formula; symmetry; functional; result
TaVBr6; P-31m, No. 162; r²SCAN+U+rVV10; "average atomic basin volume of tantalum from Bader analysis 13.1 Å³; average atomic basin volume of vanadium from Bader analysis 11.4 Å³; average atomic basin volume of bromine from Bader analysis 34.1 Å³"
SrAg3Ge; P4/nmm, No. 129; r2SCAN meta-GGA; "average atomic basin volume of strontium from Bader analysis 19.8 Å³; average atomic basin volume of silver from Bader analysis 22.8 Å³; average atomic basin volume of germanium from Bader analysis 23.2 Å³"
V2MoPt; P4/mmm, No. 123; r2SCAN meta-GGA; "average atomic basin volume of vanadium from Bader analysis 10.0 Å³; average atomic basin volume of molybdenum from Bader analysis 17.0 Å³; average atomic basin volume of platinum from Bader analysis 20.9 Å³"
SrTiSi2O7; Cmcm, No. 63; r2SCAN meta-GGA; "average atomic basin volume of strontium from Bader analysis 16.4 Å³; average atomic basin volume of titanium from Bader analysis 7.9 Å³; average atomic basin volume of silicon from Bader analysis 2.7 Å³; average atomic basin volume of oxygen from Bader analysis 15.3 Å³"
ScPt; Cmcm, No. 63; r2SCAN meta-GGA; "average atomic basin volume of scandium from Bader analysis 10.6 Å³; average atomic basin volume of platinum from Bader analysis 26.6 Å³"
CsMnNpS3; P21/m; r²SCAN+rVV10; "average atomic basin volume of cesium from Bader analysis 37.3 Å³; average atomic basin volume of manganese from Bader analysis 13.1 Å³; average atomic basin volume of neptunium from Bader analysis 21.0 Å³; average atomic basin volume of sulfur from Bader analysis 32.4 Å³"
ZnMn2GaO6; P1, No. 1; r²SCAN+U; "average atomic basin volume of zinc from Bader analysis 9.0 Å³; average atomic basin volume of manganese from Bader analysis 7.3 Å³; average atomic basin volume of gallium from Bader analysis 7.1 Å³; average atomic basin volume of oxygen from Bader analysis 11.3 Å³"
MgSnP2O7; P-1; r2SCAN meta-GGA; "average atomic basin volume of magnesium from Bader analysis 5.4 Å³; average atomic basin volume of tin from Bader analysis 20.7 Å³; average atomic basin volume of phosphorus from Bader analysis 2.8 Å³; average atomic basin volume of oxygen from Bader analysis 15.3 Å³"
Y2Sc2CBi2; I4/mmm; r2SCAN meta-GGA; "average atomic basin volume of yttrium from Bader analysis 17.8 Å³; average atomic basin volume of scandium from Bader analysis 11.7 Å³; average atomic basin volume of carbon from Bader analysis 18.0 Å³; average atomic basin volume of bismuth from Bader analysis 44.0 Å³"
BaAu6Sn8; R-3, No. 148; r2SCAN meta-GGA; "average atomic basin volume of barium from Bader analysis 26.0 Å³; average atomic basin volume of gold from Bader analysis 28.8 Å³; average atomic basin volume of tin from Bader analysis 25.4 Å³"
NaYbSe2; P63/mmc, No. 194; r²SCAN+rVV10; "average atomic basin volume of sodium from Bader analysis 9.9 Å³; average atomic basin volume of ytterbium from Bader analysis 15.1 Å³; average atomic basin volume of selenium from Bader analysis 37.4 Å³"
CoNi2Pd3; Pmmn; r2SCAN meta-GGA; "average atomic basin volume of cobalt from Bader analysis 11.3 Å³; average atomic basin volume of nickel from Bader analysis 11.5 Å³; average atomic basin volume of palladium from Bader analysis 14.9 Å³"